{"compound": "anatase TiO2(001) surface hydroxylated with 4.7 singly coordinated (terminal) OH per nm²", "system": "reaction OH* + tBuOH → OtBu* + H2O (surface group's replacement), 1.28 nm² supercell", "method": "r2SCAN+rVV10", "R(H-O) in the transition-state geometry, new bond [Å]": 1.25, "R(Ti-O) in the transition-state geometry, new bond [Å]": 1.93, "TS bond length of the O–H bond that is cleaved [Å]": 1.16, "TS bond length of the Ti–O bond that is cleaved [Å]": 2.48, "minimum possible magnitude of the imaginary frequency at the saddle point [1/cm]": 686}